DFT results

MnGa4 [Im-3m, No. 229] by vdW-DF2 → magnetic moment 0.0 μB per atom
BSi2P [I-42d, No. 122] by PET-MAD-S 1.6 (machine-learned potential) (remark: without LO-TO splitting) → ω_max(Γ) 749 1/cm